Calculations on the scandium silver selenide ScAgSe2 in P3m1 with MS-PBEl yield a ΔHf of -1.10 eV per atom. With TM, we obtain for the beryllium cadmium tin oxide BeCdSnO4 in I-4 a ΔHf of -1.75 eV per atom. Calculations on Pt3Pd2Cu intermetallic in P-3m1 with r²SCAN yield a ΔHf of -0.09 eV per atom. Calculations on Rb2MgF2I2 in I4/mmm with SevenNet-0 (machine-learned potential) yield a ΔHf of -2.16 eV per atom.